DFT results

| compound | symmetry | system | theory | remark | result |
|---|---|---|---|---|---|
| monoclinic AsOF | P2_1/c | Ge incorporated on the As sublattice, 1 out of 8 | LDA | - | net spin moment of the cell 1 μB; largest spin moment on one atom 0.340 μB |
| cubic rubidium hexabromotitanate(IV) | Fm-3m | Sb incorporated on the Ti sublattice, 1 out of 4 | GGA-PBEsol | - | net spin moment of the cell 0.946 μB; largest spin moment on one atom 0.162 μB |
| orthorhombic C3N | Cmmm | S incorporated on the N sublattice, S doping level: 25% | rVV10 | - | net spin moment of the cell 0.940 μB; largest spin moment on one atom 0.341 μB |
| B1 cadmium selenide | - | Cr incorporated on the Cd sublattice, 1 out of 27 | r2SCAN0 | - | net spin moment of the cell 3.999 μB; largest spin moment on one atom 3.362 μB |
| monoclinic Ca2YAgSe4 | P2/m | As incorporated on the Se sublattice (next to 2 Ag, 3 Ca and 1 Y), 1 out of 16 | r²SCAN | - | net spin moment of the cell 1 μB; largest spin moment on one atom 0.274 μB |
| rhombohedral CaCrF6 | R-3 | Bi incorporated on the Ca sublattice, 1 out of 4 | r2SCAN+rVV10 | - | net spin moment of the cell 9 μB; largest spin moment on one atom 1.982 μB |
| triclinic K2Cu3Ge5O14 | P-1 | Pb incorporated on the Ge sublattice (site 3 of 3), 1 out of 5 | r2SCAN+rVV10 | - | net spin moment of the cell 3 μB; largest spin moment on one atom 0.687 μB |
| monoclinic KH3Cu2S2O10 | C2/m | neutral S interstitial, 36-atom supercell | GGA-PBEsol | - | net spin moment of the cell 2 μB; largest spin moment on one atom 0.614 μB |
| delafossite copper indium oxide | - | Ag incorporated on the In sublattice, 1 out of 7 | r²SCAN | - | net spin moment of the cell 2 μB; largest spin moment on one atom 0.466 μB |
| zinc-blende magnesium selenide | - | Cr incorporated on the Mg sublattice, Cr doping level: 6.25% | HSE06 | - | net spin moment of the cell 4 μB; largest spin moment on one atom 3.684 μB |
| monoclinic Mg4CdZnO6 | C2/m | neutral vacant Mg site (site 1 of 2), 24-atom supercell | TASK | - | net spin moment of the cell 2 μB; largest spin moment on one atom 0.399 μB |
| hexagonal lithium potassium sulfate | - | N incorporated on the O sublattice (2-fold site), 1 out of 24 | r2SCAN+rVV10 | - | net spin moment of the cell 1 μB; largest spin moment on one atom 0.485 μB |
| delta-gallium selenide | P6_3mc | Pb incorporated on the Ga sublattice (site 2 of 4), 1 out of 24 | r2SCAN+rVV10 | doubtful | net spin moment of the cell 0.250 μB; largest spin moment on one atom 0.036 μB |
| GdSF | P4/nmm | neutral S vacancy, 24-atom cell | HSE06 | doubtful | net spin moment of the cell 56.75 μB; largest spin moment on one atom 6.900 μB |
| trigonal PdCo2NiGe2 | P3m1 | Pt incorporated on the Ni sublattice, 1 out of 6 | HSE06 | doubtful | net spin moment of the cell 19.26 μB |
| rhombohedral Ba3NiO4 | R-3c | Cs incorporated on the Ba sublattice, 1 out of 12 | GGA-PBEsol | - | net spin moment of the cell 9 μB; largest spin moment on one atom 1.349 μB |